First-principles data

When neutral B_i in V6IrAu in Pm-3 (32-atom cell, from the pure elements) is calculated with r2SCAN+SOC, the energy of formation is 1.7 eV.

When neutral v_Se in KCuSe in P63/mmc (24-atom cell, from the pure elements) is calculated with MACE-MPA-0+D3(BJ) (machine-learned potential), the energy of formation is 4.5 eV.

When neutral Cu_i in Rb3AlF6 in I4/m (30-atom cell, from the pure elements) is calculated with DFT-r2SCAN (remark: doubtful: it includes the strain energy of another functional's geometry), the energy of formation is 4.5 eV.

When neutral Hf_Ge in HfIrGe in P63mc (36-atom cell, from the pure elements) is calculated with DFT-r2SCAN, the energy of formation is 0.8 eV.

We ran PET-OMAD-S (machine-learned potential) on a neutral Se-on-S antisite (site 3 of 6) in Pt2S3Se in P3m1 (36-atom cell, from the pure elements) (remark: doubtful: it includes the strain energy of another functional's geometry) and found that its energy of formation is 0.0 eV.

We ran rSCAN on neutral Ge_Sn (site 2 of 5) in Sn5Ge2Si5 in P1 (24-atom cell, from the pure elements) (remark: doubtful: it includes the strain energy of another functional's geometry) and found that its energy of formation is -0.1 eV.

When neutral v_O in xenotime-type ScAsO4 (36-atom cell, from the pure elements) is calculated with MACE-MPA-0 (machine-learned potential), the energy of formation is 2.2 eV.

We ran r2SCAN+D4 on neutral v_P (site 2 of 2) in ordered InP0.4Sb0.6 in Cm (40-atom cell, from the pure elements) (remark: doubtful) and found that its energy of formation is 2.2 eV.